Calculated properties

When a (11-20)-oriented surface of O12Ti6W [R-3] (9.0 Å film) is calculated with HSE06 hybrid DFT (remark: doubtful: it includes the strain energy of another functional's geometry), the surface energy γ is 0.77 J m⁻².
When AuMoV2 [P4/mmm] is calculated with r2SCAN meta-GGA, the cell parameter a is 3.142 angstrom, the c-axis length is 6.012 angstrom, the density is 11.04 g/cm^3, the mean nearest-neighbor separation is 2.646 angstrom and the shortest interatomic distance is 2.606 angstrom.
When AgCdLiS4Si [I-4] is calculated with mBJ, the calculated band gap is 2.84 eV.
When a (001)-oriented surface of Fe4Si2Zr [P4_2/mnm] (7.3 Å film) is calculated with r2SCAN meta-GGA, the workfunction is 4.54 eV.
When CoCrILiO6 [R3] is calculated with TASK, the magnetization M is 0.67 μB per atom.
We ran HSE06 hybrid DFT on a neutral missing Y atom (v_Y) (next to 3 As and 3 Bi) in As2Bi3SbY6 [P-1] (36-atom cell, from the pure elements) (remark: doubtful: it includes the strain energy of another functional's geometry) and found that its formation enthalpy is 5.12 eV.
We ran r2SCAN meta-GGA on Co2CrGe [Fm-3m] and found that its magnetization M is 1.00 μB per atom.
We ran HSE06 hybrid DFT on substitutional Sc on the Ba site (Sc_Ba) in tetragonal BaO3Ti [P4mm] (1 in 8) (remark: doubtful: it includes the strain energy of another functional's geometry) and found that its ΔE_sub is 0.69 eV.
When Cu2GeLa2Sn [P-6m2] is calculated with r2SCAN meta-GGA, the D(E) averaged from about 0.4 eV below to about 0.4 eV above EF is 0.421 states/eV per atom.
When P substituting for S (5-fold site) in LaAuS2 [Pbcm] (1 in 16) is calculated with r2SCAN+rVV10 (remark: doubtful: it includes the strain energy of another functional's geometry), the ΔE_sub is 2.67 eV.
When a freestanding sheet of Hf2S4Se2Zr [C2] (3 layers) is calculated with rVV10 (remark: doubtful), the electron effective mass m* is 0.46 m0.
When AgNiSc2 [P4/mmm] is calculated with PET-OMat-S (machine-learned potential), the formation energy from the elements is -0.40 eV per atom.